Computed values

Q: What does r2SCAN meta-GGA give for BiRh2Ca2 (C2/c, no. 15)?
A: The colour CIELAB (L*) is 77, the colour CIELAB (a*) is -2, the colour CIELAB (b*) is 2 and the colour CIELAB (C*) is 3.

Task: estimate the r2SCAN meta-GGA result for Ag5Y4Ca (P4/mmm, no. 123).
Answer: elastic constant (C11) 93.9 GPa, elastic constant (C12) 47.5 GPa, elastic constant (C13) 47.4 GPa, elastic constant (C33) 94.7 GPa, elastic constant (C44) 29.0 GPa and elastic constant (C66) 31.4 GPa

Q: What does r2SCAN meta-GGA give for AlPtTi (P-62m, no. 189)?
A: The interband ε2 (3 eV) is 13 and the interband ε2 (5 eV) is 12.

Task: estimate the r2SCAN meta-GGA result for Pd5Cu2Au5 (C2/m).
Answer: nearest neighbours (Pd–Cu) 2.75 Å, nearest neighbours (Pd–Au) 2.76 Å and nearest neighbours (Au–Au) 2.78 Å

Q: What does r2SCAN meta-GGA give for VAlO4 (I-4, no. 82)?
A: The calculated least direct gap is 3.96 eV.

Q: What does r2SCAN meta-GGA give for GaCrTiC (P63mc, no. 186)?
A: The nearest neighbours (Cr–C) is 2.01 Å, the nearest neighbours (Ti–C) is 2.09 Å and the nearest neighbours (Cr–Ga) is 2.67 Å.

Task: estimate the r2SCAN meta-GGA result for Sn3Ag4MgSr2 (P-4m2, no. 115).
Answer: field gradient Vzz (Sr) 2.35 ×10²¹ V/m², field gradient's asymmetry (Sr) 0.20, quadrupole coupling size (Sr) 17.3 MHz, highest NQR line (Sr) 2.88 MHz, field gradient Vzz (Mg) 0.70 ×10²¹ V/m² and field gradient's asymmetry (Mg) 0.00

Q: What does r2SCAN meta-GGA give for ZnNi2La2 (C2/c, no. 15)?
A: The mean Bader basin volume (La) is 22.9 Å³, the mean Bader basin volume (Ni) is 18.3 Å³ and the mean Bader basin volume (Zn) is 19.5 Å³.

Task: estimate the r2SCAN meta-GGA result for ZrSrO3 (R-3, no. 148).
Answer: mean Bader basin volume (Sr) 17.0 Å³, mean Bader basin volume (Zr) 10.5 Å³ and mean Bader basin volume (O) 15.8 Å³

Q: What does r2SCAN meta-GGA give for Cu2PdTi2 (P4/nmm, no. 129)?
A: The electrons per atom (filled shells, Ti 3d) is 2.9, the band centre from the Fermi level (filled shells, Ti 3d) is -1.84 eV, the electrons per atom (filled shells, Pd 4d) is 9.2, the band centre from the Fermi level (filled shells, Pd 4d) is -3.89 eV, the electrons per atom (filled shells, Cu 3d) is 9.7 and the band centre from the Fermi level (filled shells, Cu 3d) is -3.42 eV.

Q: What does r2SCAN meta-GGA give for Rh6Mg5Si (Cmmm, no. 65)?
A: The elastic constant (C11) is 250 GPa, the elastic constant (C12) is 84.8 GPa, the elastic constant (C13) is 92.6 GPa, the elastic constant (C22) is 252 GPa, the elastic constant (C23) is 95.1 GPa and the elastic constant (C33) is 232 GPa.

Task: estimate the r2SCAN meta-GGA result for NbIrSi (Pnma) (remark: metallic, and in good metals electrons carry most of the heat).
Answer: bulk over shear modulus 1.96, longitudinal sound speed 6.13 km/s, transverse sound speed 3.38 km/s, mean sound speed 3.77 km/s, Debye temperature 457 K and minimum lattice thermal conductivity 1.2 W/(m K)

Task: estimate the r2SCAN meta-GGA result for CaAu11Sn (C2/m).
Answer: states at the Fermi level per eV per atom of its element (Ca 3d) 0.21, states at the Fermi level per eV per atom of its element (Au 5d) 0.075, states at the Fermi level per eV per atom of its element (Sn 5s) 0.10 and states at the Fermi level per eV per atom of its element (Sn 5p) 0.40

Q: What does r2SCAN meta-GGA give for GaCuSrF6 (C2, no. 5)?
A: The electron density of states mass is 0.64 m_e, the effective density of conduction states at 300 K is 1.3e+19 per cm³, the distance to the next conduction band is 3.59 eV, the hole mass is 25 m_e, the hole density of states mass is 22 m_e and the effective density of valence states at 300 K is 2.6e+21 per cm³.

Q: What does r2SCAN+U+rVV10 give for FeCoCl4 (P-42c, no. 112)?
A: The hole mass (in the ab plane) is 3.7 m_e.

Q: What does r2SCAN meta-GGA give for orthorhombic Ni10Zr7 (Cmce, no. 64) (remark: metallic, and in good metals electrons carry most of the heat)?
A: The bulk over shear modulus is 3.71, the longitudinal sound speed is 5.20 km/s, the transverse sound speed is 2.32 km/s, the mean sound speed is 2.61 km/s, the Debye temperature is 315 K and the minimum lattice thermal conductivity is 0.90 W/(m K).

Task: estimate the r2SCAN+U+rVV10 result for NiAg2K3Cl9 (P-3m1, no. 164).
Answer: volume 24 Å³ per atom

Task: estimate the r2SCAN meta-GGA result for IrCrP (Pnma, no. 62).
Answer: mean Bader charge (Cr) 1.02 e, mean Bader charge (Ir) -0.66 e and mean Bader charge (P) -0.36 e

Q: What does r2SCAN meta-GGA give for LaMgCuGe2 (I-4m2)?
A: The absorption of a small sphere in water (400 to 700 nm) is 13 μm²/μm³ and the absorption of a small sphere in water (700 to 1350 nm) is 5.9 μm²/μm³.

Task: estimate the r2SCAN meta-GGA result for Rh4Zn2GaGe (P4/mmm).
Answer: interband ε2 (0.5 eV) 13, interband ε2 (0.75 eV) 15, interband ε2 (1 eV) 18, interband ε2 (1.25 eV) 22, interband ε2 (1.5 eV) 21 and interband ε2 (2 eV) 18

Task: estimate the r2SCAN meta-GGA result for Al4Pd3Ca2Si (P-4m2, no. 115).
Answer: states at the Fermi level per eV per atom of its element (Ca 3d) 0.42, states at the Fermi level per eV per atom of its element (Pd 4d) 0.19, states at the Fermi level per eV per atom of its element (Al 3p) 0.47 and states at the Fermi level per eV per atom of its element (Si 3p) 0.22

Task: estimate the r2SCAN meta-GGA result for Ga8Ir2Mn (C2/m, no. 12).
Answer: resistivity times mean free path along worst axis 65.0 ×10⁻¹⁶ Ω m²

Q: What does r2SCAN meta-GGA give for Rb2ReO2F4 (C2/m)?
A: The sizes of spin moments (with spin-orbit coupling, Re) is 0.42 μB.

Task: estimate the r2SCAN meta-GGA result for CoFeMgP2 (I-4m2, no. 119).
Answer: shear modulus 95.7 GPa, Young's modulus 242 GPa, Poisson ratio 0.26, density 5.32 g/cm³, hydrostatic bulk modulus 170 GPa and universal anisotropy index 0.23